Calculated properties

According to PBEsol on HSE06 geometries, an aluminum–vacancy defect pair (Al_Ga–V_Ga) in GaN (charge -2, spin 1/2, about C1 symmetry, nucleus: Ga with 4 N at 1.92 to 1.97 Å, 1.92 Å from the atom with the most spin) has a nuclear quadrupole coupling constant (NQCC) of gallium-69 of 13.4 MHz and a Voronoi atomic spin population ρ of -0.002 electrons.